Simulation summary

Compound; Symmetry; System; Theory; Remark; Result
Sc₂AlN₃; I4/mmm; -; r2SCAN meta-GGA; -; electron effective mass 0.26 m_0
RbScTe₂; R3̄m; -; DFT (PBEsol); -; frequency of the lowest Γ-point optical mode (negative values denote imaginary frequencies) 67.69 cm-1
Ba6Mg2In; Fmmm; (010) surface, 14.9 Å film; HSE06 hybrid DFT; -; calculated band-gap energy 0.00 eV
Ba2Cd2As3; C2/m; neutral As vacancy (7-fold site), 42-atom cell; r2SCAN meta-GGA; doubtful: the moment doesn't fit the electron count, so bands are partly filled on this k-mesh; "net μ_spin per cell 0.500 μB; largest single-site spin moment (m_max) 0.026 μB"
Mg₃Pd; -; film with its surfaces parallel to the (112̄0) planes, slab thickness of about 12 Å; r2SCAN meta-GGA; -; work function Φ 3.90 eV
MgY₃Ir₂RhZn₂; Amm2; -; r2SCAN+SOC; doubtful: it includes the strain energy of another functional's geometry; formation energy -0.72 eV atom⁻¹
Pb₅SnS₆; C2/m; -; r2SCAN meta-GGA; -; "lattice parameter a 7.287 Å; cell length b 12.62 Å; c-axis length 7.286 Å; density ρ 7.082 g/cm^3; average nearest-neighbor distance 2.949 Å; angle between the a and c axes of the conventional cell 109.5 degrees"
WIr2Al; P4/mmm; (110) surface, 4.0 Å film; r2SCAN+SOC; -; work function Φ 4.90 eV